With r2SCAN meta-GGA, we obtain for ZrNiAl3 (space group Pnma) a ρλ along the worst axis of 35.9 ×10⁻¹⁶ Ω m². Calculations on Pt13Zn3 (space group Amm2) with r2SCAN meta-GGA yield a ρλ along the worst axis of 10.8 ×10⁻¹⁶ Ω m². With r2SCAN meta-GGA, we obtain for ScIr2Ga (space group P4/mmm) a ρλ along the worst axis of 42.3 ×10⁻¹⁶ Ω m². With r2SCAN meta-GGA, we obtain for Mg2HfRh4Ga (space group P4/mmm) a ρλ along the worst axis of 24.2 ×10⁻¹⁶ Ω m². With r2SCAN meta-GGA, we obtain for Mn3Co2RhAs3 (space group Amm2) a ρλ along the worst axis of 37.3 ×10⁻¹⁶ Ω m² and a transport spin polarization P_t of 23 %. Calculations on AgZnAl (space group P3m1) with r2SCAN meta-GGA yield a ρλ along the worst axis of 11.5 ×10⁻¹⁶ Ω m². With r2SCAN meta-GGA, we obtain for Sc3TiRh4 (space group P4/mmm) a ρλ along the worst axis of 16.9 ×10⁻¹⁶ Ω m². With r2SCAN meta-GGA, we obtain for ordered SrIn0.5Ga1.5Al2 (space group P-4m2) a ρλ along the worst axis of 122 ×10⁻¹⁶ Ω m².